| crystal | symmetry | system | method | result |
|---|---|---|---|---|
| Ge3As2 | R-3m, #166 | - | G₀W₀@r2SCAN | hot-electron lifetime at 2 eV (G0W0) 11.6 fs; mean free path for inelastic scattering of 2 eV electrons at the G0W0 level 18.8 nm; mean free path for inelastic scattering of 5 eV electrons at the G0W0 level 3.9 nm; inelastic lifetime τ of 2 eV holes in the G0W0 approximation 13.1 fs; inelastic mean free path (IMFP) of 2 eV holes from G₀W₀ 13.8 nm |
| chromium technetium carbide CrTc2C2 | P6_3/mmc, #194 | (0001)-oriented surface, NM calculation | DFT-PBEsol | work function 4.40 eV |
| intermetallic FeCoNi2 | P4/mmm, #123 | - | DFT-r2SCAN | magnetic moment per atom 1.50 μB/atom |
| Si28B4C31 | P-43m, #215 | - | DFT-r2SCAN | modulus of rigidity 191 GPa; modulus of elasticity in tension 445 GPa |